{"compound": "PdPtBe2 intermetallic", "space_group": "P4/mmm", "method": "r²SCAN", "B0 [GPa]": 206}
{"compound": "CaV4O11", "space_group": "C2/m", "method": "r²SCAN", "B0 [GPa]": 29}